Formula  Space group  Functional  Remark  Excess enthalpy over a mechanical mixture of P4/mbm Nb<sub>3</sub>B<sub>2</sub> and P4/mbm Nb<sub>3</sub>C<sub>2</sub> [meV atom⁻¹]
orthorhombic Nb<sub>3</sub>BC  No. 26  SCAN  doubtful: it includes the strain energy of another functional's geometry  -8.601